Relaxed structures from a DFT study of one Nb atom on free-standing monolayer h-BN with a Stone-Wales defect

They can include metastable forms and reference structures, such as a clean host or a free molecule. Learned potentials proposed many of the starting structures, and made any amorphous part.

A slab (B36N36Nb, net moment 5 μB), relaxed in r2SCAN+rVV10:
73
Lattice="14.9964 0 0 -7.4982 12.9873 0 0 0 14" pbc="T T F"
B 7.979 11.17 5.983
N 5.686 12.484 6.046
B 7.21 12.627 5.958
B 5.526 11.048 6.088
N 6.788 10.326 6.159
N 4.285 10.378 6.199
N -5.708 10.513 6.296
B 11.982 0.301 6.35
N 8.119 8.261 6.414
B 6.842 8.913 6.351
B 4.33 8.965 6.43
B 9.339 9.052 6.423
B 3.085 11.162 6.35
N 3.171 12.608 6.387
N 5.59 8.241 6.471
N 1.829 10.472 6.52
B 9.412 0.348 6.557
N 12.02 1.74 6.625
N 9.408 6.112 6.65
B 8.151 6.828 6.584
N -4.403 8.324 6.59
B 0.583 11.206 6.609
B -4.506 11.272 6.59
N 0.621 12.646 6.618
B 6.857 0.381 6.747
N 9.449 1.788 6.651
B 10.733 2.481 6.675
N 10.702 3.932 6.744
B 9.438 4.665 6.72
N 6.9 6.119 6.706
B 5.634 6.829 6.699
B 10.637 6.864 6.673
N 3.091 8.297 6.665
B 1.841 9.037 6.666
B -3.178 9.079 6.668
N -3.222 10.539 6.664
N -0.684 10.509 6.691
B -1.95 11.236 6.713
N 6.911 1.818 6.829
B 8.186 2.513 6.756
N 8.18 3.955 6.771
B 6.923 4.684 6.83
B 11.941 4.669 6.839
N -3.104 6.133 6.802
N -1.919 8.349 6.779
N 0.59 8.342 6.825
B -0.669 9.066 6.765
N -4.543 12.737 6.843
N -1.938 12.679 6.777
B 4.293 0.419 6.92
B 13.269 2.454 6.903
N 4.391 6.159 6.92
B -1.886 6.9 6.872
B 3.132 6.887 6.913
N 0.247 0.546 6.96
B 5.67 2.547 6.989
N -1.792 3.936 6.991
N 5.67 3.99 7.001
N -0.634 6.19 7.044
B 0.616 6.912 7.011
B 1.775 0.633 7.082
N 4.404 1.854 7.107
B 4.429 4.74 7.096
N 1.886 6.213 7.124
N -0.38 1.873 7.153
B -0.601 4.75 7.162
B 3.22 2.64 7.331
N 3.188 4.071 7.332
B 1.927 4.799 7.323
N 1.975 1.982 7.45
B 0.74 2.709 7.4
N 0.669 4.116 7.413
Nb 6.969 11.761 8.042

A slab (B36N36Nb, net moment 5 μB), relaxed in r2SCAN+rVV10:
73
Lattice="14.9964 0 0 -7.4982 12.9873 0 0 0 14" pbc="T T F"
N 6.795 10.258 5.562
B 5.554 11.008 5.656
B 6.844 8.864 5.773
N 4.299 10.354 5.759
N 5.678 12.44 5.838
N 5.588 8.183 5.899
B 4.336 8.927 5.925
B 7.934 11.073 5.91
N 8.126 8.219 5.976
B 3.103 11.137 5.986
B 11.99 0.267 6.112
B 9.338 9.005 6.103
N -5.727 10.474 6.109
N 1.84 10.451 6.149
B 7.12 12.533 6.062
N 3.179 12.583 6.094
B 5.636 6.792 6.213
B 8.157 6.791 6.172
N 3.097 8.267 6.204
B 9.421 0.321 6.275
N 6.904 6.081 6.266
N 9.416 6.082 6.308
N -4.4 8.294 6.286
B 1.85 9.013 6.264
B 0.593 11.183 6.282
N 0.629 12.622 6.325
N 12.035 1.711 6.397
N 9.462 1.76 6.387
B 10.747 2.453 6.42
B 9.448 4.636 6.405
B 10.643 6.835 6.359
B -0.663 9.047 6.437
B -3.179 9.057 6.381
N -3.226 10.519 6.396
N -0.68 10.489 6.371
B -1.947 11.215 6.427
B -4.514 11.252 6.371
B 6.865 0.356 6.47
B 8.197 2.486 6.47
N 8.19 3.928 6.451
N 10.714 3.907 6.468
B 6.931 4.656 6.464
N -3.097 6.112 6.514
N 4.398 6.133 6.498
B 3.141 6.865 6.495
N -1.916 8.331 6.478
N 0.599 8.324 6.462
N -1.933 12.658 6.509
N 6.92 1.793 6.55
B 11.949 4.649 6.568
B -1.88 6.883 6.576
N -4.536 12.72 6.606
B 4.301 0.401 6.669
N 0.269 0.601 6.708
B 13.28 2.445 6.663
B 5.679 2.526 6.702
N -1.781 3.925 6.738
N 5.679 3.969 6.668
B 4.44 4.725 6.75
N -0.624 6.18 6.746
B 0.627 6.899 6.674
N 1.901 6.204 6.775
B 1.784 0.629 6.898
N 4.414 1.838 6.853
N -0.356 1.894 6.901
B -0.589 4.744 6.899
N 3.206 4.069 7.05
B 1.946 4.802 7.037
B 3.237 2.636 7.095
B 0.763 2.724 7.182
N 0.686 4.127 7.175
N 1.994 1.989 7.263
Nb 7.727 12.094 8.438

A slab (B36N36Nb, net moment 3 μB), relaxed in r2SCAN+rVV10:
73
Lattice="14.9964 0 0 -7.4982 12.9873 0 0 0 14" pbc="T T F"
N 6.771 10.26 5.356
B 5.529 11.015 5.472
B 6.816 8.862 5.556
N 4.277 10.359 5.569
B 7.911 11.074 5.65
N 5.56 8.185 5.689
N 8.097 8.215 5.74
B 4.31 8.93 5.72
N 5.657 12.439 5.659
B 3.079 11.141 5.791
B 11.967 0.27 5.917
B 8.128 6.788 5.944
B 9.306 9.001 5.864
N -5.768 10.472 5.865
N 1.814 10.455 5.941
B 7.098 12.545 5.866
N 3.154 12.586 5.9
N 6.875 6.081 6.046
B 5.607 6.792 5.998
N -4.429 8.295 6.047
N 3.069 8.27 5.989
B 1.823 9.016 6.048
B 9.396 0.325 6.075
N 9.387 6.082 6.078
B 10.615 6.836 6.126
B -3.205 9.055 6.144
N -0.707 10.492 6.147
B 0.567 11.186 6.071
N 0.603 12.625 6.123
N 12.007 1.717 6.181
N 9.434 1.763 6.184
B 10.721 2.456 6.206
N 8.161 3.929 6.239
N 10.685 3.91 6.247
B 9.419 4.637 6.184
N -1.943 8.333 6.24
N 0.571 8.328 6.237
B -0.691 9.049 6.207
N -3.249 10.516 6.163
B -4.551 11.229 6.185
B -1.974 11.215 6.207
B 6.84 0.359 6.273
B 8.169 2.488 6.267
B 6.901 4.657 6.252
B 11.921 4.653 6.343
N -3.126 6.115 6.284
N 4.368 6.134 6.283
B -1.908 6.885 6.343
B 3.112 6.868 6.279
N -1.959 12.659 6.31
N 0.248 0.627 6.417
N 6.892 1.795 6.356
B 13.258 2.452 6.431
N -4.574 12.719 6.428
B 4.286 0.407 6.498
B 5.651 2.53 6.506
N -1.81 3.932 6.514
N 5.65 3.971 6.463
B 4.409 4.728 6.543
N -0.653 6.186 6.52
B 0.598 6.903 6.451
N -0.38 1.902 6.647
N 1.872 6.209 6.56
B 1.713 0.643 6.694
N 4.384 1.843 6.662
B -0.619 4.752 6.681
N 3.175 4.074 6.847
B 1.914 4.808 6.832
B 3.201 2.642 6.896
B 0.726 2.734 6.966
N 0.653 4.138 6.973
N 1.956 2.001 7.057
Nb -4.904 12.15 8.644

A slab (B36N36Nb, net moment 5 μB), relaxed in r2SCAN+rVV10:
73
Lattice="14.9964 0 0 -7.4982 12.9873 0 0 0 14" pbc="T T F"
Nb -6.045 12.804 5.622
B 7.088 12.773 6.729
B 8.029 11.069 6.886
N 5.63 12.488 6.851
N 6.813 10.327 6.992
B 5.556 11.066 6.978
B 11.961 0.288 7.203
N 4.32 10.39 7.208
B 6.849 8.929 7.283
N -5.705 10.44 7.293
B 3.098 11.154 7.297
N 3.151 12.597 7.278
B 9.397 0.333 7.429
N 8.115 8.239 7.396
B 4.347 8.974 7.425
B 9.344 8.984 7.412
N 12.005 1.726 7.506
N 9.433 1.773 7.519
N 5.603 8.245 7.451
N 1.836 10.459 7.457
B -4.496 11.216 7.491
B 0.586 11.188 7.504
N 0.606 12.628 7.483
B 6.843 0.363 7.581
B 8.171 2.495 7.62
B 10.723 2.461 7.565
N 9.401 6.088 7.616
B 8.142 6.805 7.552
B 10.638 6.825 7.639
N -4.395 8.282 7.564
N 3.102 8.296 7.636
B -3.173 9.041 7.608
B 1.848 9.026 7.615
N -3.217 10.505 7.572
N -0.685 10.488 7.584
B -1.948 11.21 7.581
N -4.58 12.706 7.629
N -1.958 12.657 7.594
B 4.281 0.405 7.713
N 6.89 1.799 7.66
N 8.166 3.935 7.67
N 10.692 3.911 7.669
B 9.428 4.64 7.651
B 6.91 4.663 7.734
N 6.892 6.101 7.651
B 5.635 6.828 7.653
N -1.915 8.322 7.711
B -0.665 9.044 7.684
N 0.225 0.529 7.815
B 13.259 2.429 7.81
B 5.649 2.527 7.819
B 11.936 4.64 7.776
N -3.103 6.103 7.753
B -1.884 6.872 7.81
N 0.594 8.326 7.757
N 4.376 1.831 7.912
N -1.799 3.912 7.921
N 5.654 3.967 7.87
N 4.389 6.148 7.851
B 0.616 6.894 7.941
B 3.132 6.879 7.853
B 1.7 0.615 7.966
B 4.416 4.722 7.986
N -0.633 6.168 7.974
N 1.885 6.196 8.047
N -0.396 1.847 8.064
B -0.607 4.726 8.096
B 3.192 2.614 8.2
N 3.176 4.046 8.214
B 1.917 4.779 8.238
B 0.722 2.683 8.334
N 1.957 1.956 8.378
N 0.661 4.095 8.352

A slab (B36N36Nb, net moment 3 μB), relaxed in r2SCAN+rVV10:
73
Lattice="14.9964 0 0 -7.4982 12.9873 0 0 0 14" pbc="T T F"
Nb -5.509 11.189 5.298
N 6.758 10.258 7.044
B 5.526 11.019 7.164
B 7.909 11.107 7.216
B 6.814 8.876 7.309
N 4.277 10.365 7.319
N 5.659 12.451 7.298
B 7.11 12.566 7.446
N 5.566 8.201 7.499
N 8.103 8.23 7.478
B 4.315 8.943 7.518
B 9.321 9.002 7.544
N -5.744 10.491 7.489
B 3.082 11.151 7.525
B 11.973 0.282 7.574
N 3.159 12.599 7.591
B 8.135 6.803 7.698
N 1.821 10.467 7.702
B 9.401 0.339 7.768
N 12.016 1.73 7.832
N 6.885 6.099 7.836
N 9.397 6.096 7.805
B 5.616 6.811 7.813
B 10.626 6.847 7.839
N -4.418 8.308 7.75
N 3.078 8.286 7.81
B 1.831 9.031 7.842
B 0.574 11.2 7.806
B -4.517 11.287 7.771
N 0.608 12.64 7.827
N 9.441 1.777 7.869
B 10.73 2.468 7.882
N 10.695 3.922 7.938
B 9.429 4.65 7.902
B -3.195 9.073 7.86
N -3.241 10.534 7.867
N -0.698 10.506 7.889
B -1.965 11.233 7.917
B 6.843 0.374 7.966
N 0.282 0.641 7.994
B 8.177 2.502 7.973
N 8.17 3.944 7.97
B 6.911 4.672 8.018
B 11.933 4.663 8.038
N -3.115 6.127 7.995
N -1.937 8.348 7.983
N 0.578 8.342 8.026
B -0.683 9.064 7.967
N -4.566 12.746 8.047
N -1.956 12.676 7.993
B 4.276 0.421 8.145
N 6.899 1.81 8.057
B 13.272 2.46 8.078
N 4.38 6.153 8.11
B -1.899 6.898 8.078
B 3.122 6.885 8.102
B 1.748 0.671 8.238
B 5.659 2.542 8.228
N -1.799 3.939 8.196
N 5.661 3.985 8.23
B 0.605 6.916 8.235
N -0.363 1.908 8.265
B 4.42 4.741 8.334
N -0.647 6.196 8.27
N 4.391 1.853 8.356
B -0.611 4.757 8.398
N 1.878 6.222 8.363
B 3.211 2.646 8.602
B 0.734 2.732 8.628
N 3.183 4.081 8.614
B 1.92 4.812 8.598
N 1.964 1.996 8.702
N 0.657 4.136 8.692

A slab (B36N36Nb, net moment 3 μB), relaxed in r2SCAN+rVV10:
73
Lattice="14.9964 0 0 -7.4982 12.9873 0 0 0 14" pbc="T T F"
B -6.921 12.043 5.775
N 1.048 0.287 5.947
B 7.968 10.869 6.839
B 2.071 0.642 6.861
N -5.677 10.443 7.344
N -4.369 12.693 7.283
B -4.432 11.218 7.372
N 1.904 1.886 7.603
N 6.797 10.407 7.594
N -3.187 10.498 7.633
B 4.359 0.389 7.671
N -0.595 1.85 7.715
B 0.621 2.593 7.712
B 9.339 9.028 7.692
B 5.535 11.131 7.726
N 5.556 12.561 7.686
B 11.85 0.354 7.769
N 11.873 1.798 7.797
B 13.138 2.52 7.782
N -4.41 8.315 7.806
B -3.17 9.05 7.762
B -1.925 11.204 7.758
N -1.906 12.646 7.797
B 6.846 0.374 7.903
B 9.347 0.366 7.902
N 4.366 1.826 7.871
N 9.362 1.809 7.916
B 10.622 2.524 7.876
B 3.132 2.57 7.912
N -1.887 3.978 7.853
N 0.615 4.014 7.917
N 10.611 3.971 7.913
B -0.649 4.714 7.921
B 11.859 4.697 7.892
N -3.151 6.147 7.907
B -1.91 6.879 7.92
B 10.597 6.869 7.9
N -1.92 8.326 7.873
N 8.093 8.3 7.872
B -0.669 9.038 7.922
B 6.831 8.992 7.909
N -0.677 10.481 7.877
B 0.578 11.195 7.933
B 3.074 11.184 7.942
N 0.593 12.637 7.92
N 3.092 12.625 7.861
Nb 7.497 12.887 7.917
N 6.859 1.815 7.972
B 5.614 2.539 8.007
B 8.114 2.533 7.981
N 8.111 3.975 8.034
B 9.362 4.694 7.978
N 9.353 6.14 7.968
N -0.659 6.158 7.98
B 8.104 6.859 8.002
N 0.58 8.316 8.03
N 4.31 10.435 7.95
N 1.825 10.47 7.999
N 3.11 3.991 8.128
N 5.61 3.978 8.137
B 1.857 4.717 8.066
B 6.862 4.696 8.112
N 6.856 6.141 8.131
N 1.844 6.154 8.135
B 0.589 6.873 8.051
N 3.081 8.301 8.146
N 5.592 8.297 8.128
B 1.831 9.029 8.063
B 4.329 9.007 8.082
B 4.36 4.703 8.181
N 4.35 6.144 8.225
B 3.093 6.863 8.184
B 5.602 6.855 8.178

A slab (B36N36Nb, net moment 1 μB), relaxed in r2SCAN+rVV10:
73
Lattice="14.9964 0 0 -7.4982 12.9873 0 0 0 14" pbc="T T F"
B 4.361 0.352 5.791
B 6.857 0.352 5.775
B 9.354 0.352 5.775
B 11.849 0.352 5.792
N -0.645 1.801 5.808
N 1.858 1.801 5.808
N 4.357 1.795 5.79
N 6.856 1.795 5.777
N 9.354 1.795 5.778
N 11.853 1.795 5.791
B 0.607 2.521 5.801
B 3.109 2.52 5.791
B 5.606 2.517 5.781
B 8.105 2.516 5.777
B 10.603 2.516 5.782
B 13.101 2.52 5.792
N -1.894 3.961 5.778
N 0.607 3.961 5.779
N 3.107 3.961 5.777
N 5.606 3.959 5.777
N 8.105 3.959 5.777
N 10.604 3.959 5.778
B -0.644 4.682 5.776
B 1.857 4.682 5.775
B 4.357 4.681 5.775
B 6.856 4.68 5.777
B 9.354 4.68 5.778
B 11.853 4.681 5.776
N -3.142 6.124 5.772
N -0.643 6.124 5.769
N 1.856 6.124 5.768
N 4.356 6.124 5.771
N 6.855 6.123 5.777
N 9.355 6.123 5.778
B -1.893 6.845 5.769
B 0.607 6.846 5.767
B 3.106 6.845 5.769
B 5.605 6.844 5.775
B 8.105 6.844 5.782
B 10.605 6.844 5.775
N -4.391 8.286 5.777
N -1.892 8.288 5.768
N 0.607 8.288 5.765
N 3.106 8.288 5.768
N 5.604 8.286 5.777
N 8.105 8.287 5.79
B -3.141 9.008 5.775
B -0.643 9.009 5.767
B 1.856 9.009 5.767
B 4.355 9.008 5.775
B 6.854 9.005 5.791
B 9.356 9.005 5.791
N -5.637 10.448 5.807
N 6.851 10.448 5.808
N -3.141 10.452 5.778
N -0.642 10.452 5.768
N 1.856 10.452 5.768
N 4.354 10.452 5.779
B -4.388 11.172 5.8
B -1.891 11.174 5.774
B 0.607 11.174 5.769
B 3.104 11.174 5.775
B 5.601 11.172 5.801
N -4.386 12.616 5.807
N -1.89 12.617 5.777
N 0.607 12.617 5.771
N 3.104 12.617 5.778
N 5.599 12.616 5.808
B 1.873 0.361 5.869
B 14.337 0.361 5.87
B 8.105 11.155 5.868
N -6.892 12.617 5.895
Nb -6.891 12.618 8.235

A slab (B36N36Nb, net moment 3 μB), relaxed in r2SCAN+rVV10:
73
Lattice="14.9964 0 0 -7.4982 12.9873 0 0 0 14" pbc="T T F"
B 1.898 0.35 5.812
B 4.392 0.352 5.818
B 6.888 0.353 5.822
B 9.384 0.353 5.827
N 4.389 1.795 5.832
N 6.887 1.796 5.818
N 9.385 1.796 5.8
N 11.88 1.8 5.79
B 5.639 2.517 5.832
B 8.136 2.518 5.81
B 10.63 2.521 5.792
N 5.638 3.96 5.845
N 8.137 3.961 5.812
N 10.636 3.963 5.8
B 6.888 4.682 5.834
B 9.386 4.683 5.81
B 11.885 4.684 5.826
N -3.109 6.125 5.83
N 6.888 6.125 5.845
N 9.387 6.125 5.818
B 8.138 6.846 5.832
B 10.637 6.846 5.822
N -4.358 8.288 5.818
N -1.858 8.289 5.844
N 8.139 8.289 5.833
B -3.108 9.01 5.824
B 9.39 9.008 5.818
N -5.605 10.45 5.801
N -3.107 10.452 5.813
N -0.609 10.453 5.844
B -4.356 11.173 5.802
B -1.858 11.174 5.824
B 8.145 11.169 5.812
N -6.845 12.611 5.783
N -4.354 12.617 5.801
N -1.858 12.618 5.818
N 0.639 12.618 5.83
B 14.408 0.34 5.889
B 11.874 0.357 5.871
N -0.612 1.796 5.928
N 1.89 1.794 5.858
B 0.649 2.522 5.903
B 3.142 2.517 5.858
B 13.127 2.526 5.871
N -1.861 3.964 5.852
N 0.64 3.96 5.902
N 3.14 3.96 5.879
B -0.61 4.684 5.883
B 1.892 4.683 5.894
B 4.39 4.681 5.869
N -0.609 6.125 5.875
N 1.89 6.124 5.894
N 4.389 6.124 5.88
B -1.859 6.846 5.851
B 0.641 6.846 5.886
B 3.14 6.846 5.891
B 5.639 6.845 5.87
N 0.641 8.289 5.878
N 3.14 8.289 5.894
N 5.639 8.289 5.879
B -0.609 9.01 5.857
B 1.89 9.01 5.886
B 4.389 9.008 5.894
B 6.89 9.009 5.858
N 1.89 10.453 5.876
N 4.389 10.453 5.902
N 6.89 10.454 5.858
B 0.64 11.175 5.851
B 3.137 11.174 5.883
B 5.639 11.164 5.903
N 3.135 12.617 5.853
N 5.637 12.62 5.929
Nb 13.575 0.822 8.217

A slab (B36N36Nb, net moment 3 μB), relaxed in r2SCAN+rVV10:
73
Lattice="14.9964 0 0 -7.4982 12.9873 0 0 0 14" pbc="T T F"
B 4.364 0.367 5.79
B 6.86 0.367 5.772
B 9.357 0.367 5.771
B 11.853 0.367 5.788
N -0.641 1.816 5.812
N 1.862 1.816 5.809
N 4.36 1.81 5.788
N 6.859 1.81 5.774
N 9.358 1.81 5.774
N 11.856 1.81 5.789
B 0.61 2.536 5.804
B 3.113 2.535 5.791
B 5.61 2.532 5.779
B 8.108 2.531 5.774
B 10.607 2.532 5.78
B 13.104 2.535 5.794
N -1.89 3.976 5.781
N 0.61 3.976 5.782
N 3.11 3.976 5.777
N 5.609 3.974 5.776
N 8.108 3.974 5.777
N 10.607 3.974 5.779
B -0.64 4.697 5.779
B 1.861 4.697 5.776
B 4.36 4.697 5.774
B 6.859 4.696 5.777
B 9.358 4.696 5.779
B 11.857 4.697 5.778
N -3.139 6.139 5.775
N -0.639 6.139 5.772
N 1.86 6.139 5.769
N 4.359 6.139 5.771
N 6.859 6.138 5.779
N 9.358 6.138 5.781
B -1.889 6.86 5.772
B 0.61 6.861 5.769
B 3.11 6.86 5.769
B 5.609 6.859 5.776
B 8.108 6.859 5.785
B 10.608 6.859 5.779
N -4.387 8.301 5.782
N -1.889 8.303 5.771
N 0.61 8.303 5.765
N 3.109 8.303 5.767
N 5.608 8.302 5.778
N 8.108 8.302 5.794
B -3.138 9.023 5.778
B -0.639 9.025 5.768
B 1.86 9.025 5.765
B 4.358 9.023 5.774
B 6.857 9.02 5.794
B 9.36 9.02 5.796
N -5.634 10.463 5.811
N -3.137 10.467 5.78
N -0.639 10.467 5.767
N 1.859 10.468 5.765
N 4.358 10.467 5.776
N 6.854 10.463 5.809
B -4.384 11.187 5.803
B -1.888 11.189 5.774
B 0.61 11.189 5.766
B 3.108 11.189 5.771
B 5.605 11.187 5.799
N -4.382 12.631 5.808
N -1.887 12.632 5.775
N 0.61 12.632 5.767
N 3.107 12.632 5.773
N 5.603 12.631 5.805
B 1.876 0.376 5.87
B 14.34 0.376 5.87
B 8.109 11.17 5.871
N -6.888 12.632 5.898
Nb -6.896 12.649 8.235

A slab (B36N36Nb, net moment 3 μB), relaxed in r2SCAN+rVV10:
73
Lattice="14.9964 0 0 -7.4982 12.9873 0 0 0 14" pbc="T T F"
B -6.79 12.579 5.661
Nb 14.026 0.56 6.102
N -6.709 12.531 7.159
N -0.634 1.994 7.427
N 5.453 12.538 7.425
B 1.908 0.372 7.667
B 8.13 11.148 7.667
B 11.804 0.34 7.761
N 1.866 1.814 7.794
N 11.857 1.812 7.757
B 0.622 2.578 7.76
B 13.106 2.593 7.762
N 6.86 10.464 7.793
B 5.576 11.159 7.758
B 3.103 2.532 8.028
B 10.606 2.534 7.987
B 6.856 9.033 8.027
N -5.64 10.463 7.997
N -4.384 12.639 7.998
B 4.358 0.374 8.129
N 4.355 1.815 8.119
N 9.357 1.815 8.097
N -1.902 4.001 8.071
N 0.617 3.993 8.071
N 3.106 3.976 8.143
N 10.605 3.976 8.097
B -0.64 4.708 8.14
N 5.608 8.309 8.143
N 8.103 8.308 8.118
B 9.353 9.025 8.128
N 4.348 10.455 8.07
B -4.39 11.192 8.059
B 3.101 11.187 8.14
N 3.081 12.633 8.071
B 6.85 0.373 8.24
B 9.342 0.371 8.152
N 6.855 1.815 8.21
B 5.604 2.537 8.183
B 8.105 2.537 8.168
N 5.606 3.978 8.197
N 8.105 3.978 8.176
B 1.862 4.706 8.174
B 4.355 4.698 8.202
B 6.854 4.7 8.198
B 9.354 4.699 8.168
B 11.847 4.711 8.152
N 4.357 6.142 8.241
N 6.855 6.143 8.197
N 9.353 6.142 8.21
B 5.606 6.866 8.202
B 8.103 6.865 8.183
B 10.6 6.867 8.24
N -4.396 8.31 8.236
B 4.353 9.021 8.173
N -3.148 10.475 8.217
N -1.897 12.639 8.236
N -3.147 6.148 8.254
N -0.644 6.145 8.273
N 1.858 6.145 8.279
B -1.895 6.867 8.29
B 0.607 6.865 8.304
B 3.107 6.864 8.274
N -1.897 8.31 8.319
N 0.605 8.309 8.339
N 3.105 8.305 8.279
B -3.147 9.031 8.262
B -0.646 9.03 8.331
B 1.855 9.028 8.304
N -0.648 10.474 8.319
N 1.854 10.471 8.273
B -1.897 11.196 8.262
B 0.603 11.194 8.29
N 0.6 12.638 8.254

A slab (B36N36Nb, net moment 1 μB), relaxed in r2SCAN+rVV10:
73
Lattice="14.9964 0 0 -7.4982 12.9873 0 0 0 14" pbc="T T F"
Nb -0.645 1.794 5.765
B 14.353 0.332 8.131
N -0.643 1.794 8.105
B 0.623 2.525 8.132
B 13.087 2.525 8.133
B 1.861 0.348 8.199
B 11.85 0.348 8.199
B 4.358 0.351 8.225
B 6.855 0.351 8.232
B 9.353 0.351 8.226
N 1.863 1.792 8.193
N 4.358 1.794 8.223
N 6.855 1.794 8.23
N 9.353 1.794 8.224
N 11.848 1.792 8.194
B 3.111 2.516 8.209
B 5.607 2.516 8.226
B 8.104 2.516 8.226
B 10.6 2.516 8.21
N -1.894 3.965 8.194
N 0.609 3.965 8.193
N 3.107 3.959 8.21
N 5.606 3.959 8.223
N 8.105 3.959 8.224
N 10.603 3.959 8.211
B -0.643 4.685 8.2
B 1.859 4.684 8.209
B 4.357 4.681 8.219
B 6.855 4.68 8.224
B 9.354 4.681 8.219
B 11.851 4.684 8.21
N -3.143 6.125 8.223
N -0.643 6.125 8.222
N 1.858 6.125 8.223
N 4.356 6.123 8.223
N 6.855 6.123 8.223
N 9.354 6.123 8.223
B -1.893 6.846 8.226
B 0.608 6.846 8.225
B 3.107 6.845 8.225
B 5.606 6.844 8.223
B 8.105 6.844 8.223
B 10.604 6.845 8.225
N -4.392 8.288 8.229
N -1.893 8.288 8.232
N 0.607 8.288 8.232
N 3.106 8.288 8.229
N 5.606 8.287 8.222
N 8.105 8.287 8.222
B -3.142 9.009 8.231
B -0.643 9.009 8.233
B 1.857 9.009 8.231
B 4.356 9.008 8.224
B 6.855 9.008 8.218
B 9.355 9.008 8.225
N -5.64 10.45 8.222
N -3.142 10.452 8.232
N -0.643 10.452 8.235
N 1.856 10.452 8.232
N 4.355 10.45 8.222
N 6.855 10.451 8.209
B -4.391 11.172 8.225
B -1.892 11.173 8.233
B 0.607 11.174 8.233
B 3.105 11.172 8.225
B 5.604 11.169 8.208
B 8.107 11.169 8.208
N -6.887 12.612 8.192
N -4.39 12.616 8.222
N -1.892 12.616 8.232
N 0.606 12.616 8.232
N 3.104 12.616 8.221
N 5.601 12.612 8.192

A slab (B36N36Nb, net moment 1 μB), relaxed in r2SCAN+rVV10:
73
Lattice="14.9964 0 0 -7.4982 12.9873 0 0 0 14" pbc="T T F"
Nb 5.64 12.616 5.765
B 11.872 0.36 8.129
B 14.404 0.36 8.132
B 5.64 11.155 8.132
N 5.64 12.616 8.104
B 1.895 0.351 8.21
B 4.391 0.351 8.226
B 6.888 0.351 8.224
B 9.384 0.351 8.207
N -0.607 1.8 8.193
N 1.892 1.794 8.211
N 4.39 1.794 8.224
N 6.889 1.794 8.222
N 9.388 1.794 8.208
N 11.886 1.8 8.191
B 0.644 2.519 8.209
B 3.141 2.516 8.22
B 5.64 2.516 8.223
B 8.138 2.516 8.217
B 10.636 2.519 8.207
B 13.138 2.521 8.198
N -1.858 3.961 8.221
N 0.642 3.961 8.223
N 3.141 3.959 8.224
N 5.64 3.958 8.223
N 8.139 3.959 8.222
N 10.638 3.961 8.221
B -0.608 4.681 8.225
B 1.892 4.681 8.226
B 4.39 4.68 8.224
B 6.889 4.68 8.223
B 9.388 4.681 8.224
B 11.888 4.681 8.224
N -3.108 6.124 8.232
N -0.609 6.123 8.232
N 1.891 6.123 8.23
N 4.39 6.122 8.224
N 6.89 6.122 8.224
N 9.389 6.123 8.229
B -1.858 6.845 8.233
B 0.641 6.845 8.232
B 3.14 6.843 8.226
B 5.64 6.843 8.22
B 8.139 6.843 8.226
B 10.639 6.844 8.231
N -4.357 8.287 8.233
N -1.859 8.287 8.235
N 0.64 8.287 8.232
N 3.139 8.286 8.224
N 5.64 8.286 8.212
N 8.141 8.286 8.225
B -3.108 9.009 8.234
B -0.609 9.009 8.233
B 1.89 9.008 8.225
B 4.388 9.005 8.21
B 6.891 9.004 8.211
B 9.39 9.008 8.227
N 4.386 10.447 8.193
N 6.894 10.447 8.194
N -5.606 10.451 8.223
N -3.108 10.452 8.233
N -0.609 10.452 8.232
N 1.889 10.451 8.221
B -4.356 11.173 8.226
B -1.859 11.174 8.231
B 0.639 11.173 8.224
B 3.136 11.171 8.199
B 8.144 11.171 8.201
N -6.851 12.615 8.194
N -4.356 12.616 8.224
N -1.859 12.616 8.229
N 0.639 12.616 8.222
N 3.134 12.615 8.191

A slab (B36N36Nb, net moment 1 μB), relaxed in r2SCAN+rVV10:
73
Lattice="14.9964 0 0 -7.4982 12.9873 0 0 0 14" pbc="T T F"
B 4.36 4.707 5.825
N 4.35 6.147 5.778
B 3.093 6.867 5.817
B 5.602 6.859 5.819
N 3.081 8.305 5.848
N 3.11 3.995 5.88
N 5.609 3.981 5.866
B 1.857 4.721 5.942
B 6.862 4.7 5.886
N 6.856 6.144 5.866
N 1.844 6.157 5.869
B 0.589 6.877 5.949
N 5.592 8.3 5.865
B 1.831 9.033 5.928
B 4.329 9.01 5.908
N 6.859 1.819 6.023
B 5.614 2.543 5.994
B 8.114 2.536 6.012
N 8.111 3.979 5.961
B 9.362 4.697 6.016
N 9.353 6.144 6.026
N -0.659 6.162 6.021
B 8.104 6.863 5.992
N 0.58 8.319 5.963
N 4.311 10.439 6.035
N 1.825 10.474 5.985
B 3.074 11.188 6.042
B 6.845 0.378 6.088
B 9.346 0.37 6.084
N 4.366 1.83 6.132
N 9.362 1.813 6.073
B 10.622 2.527 6.115
B 3.132 2.574 6.095
N -1.887 3.982 6.148
N 0.615 4.018 6.091
N 10.611 3.974 6.081
B -0.649 4.718 6.083
B 11.859 4.7 6.105
N -3.151 6.15 6.088
B -1.91 6.882 6.076
B 10.597 6.872 6.093
N -1.92 8.329 6.12
N 8.093 8.303 6.121
B -0.669 9.042 6.069
B 6.831 8.995 6.082
N -0.677 10.484 6.111
B 0.577 11.199 6.053
N 0.592 12.641 6.066
N 3.091 12.629 6.122
Nb 7.498 12.891 6.081
B 11.849 0.357 6.218
N 11.873 1.801 6.195
B 13.138 2.524 6.217
N -4.41 8.319 6.186
B -3.17 9.054 6.23
B -1.925 11.207 6.233
N -1.906 12.65 6.196
B 4.359 0.392 6.328
N -0.595 1.853 6.289
B 0.621 2.596 6.295
B 9.34 9.032 6.301
B 5.535 11.135 6.262
N 5.555 12.564 6.303
N 1.904 1.889 6.402
N 6.797 10.411 6.396
N -3.187 10.502 6.359
B -4.432 11.221 6.623
N -5.678 10.446 6.65
N -4.369 12.696 6.717
B 2.072 0.644 7.141
B 7.967 10.871 7.154
N 1.048 0.287 8.053
B -6.921 12.042 8.222
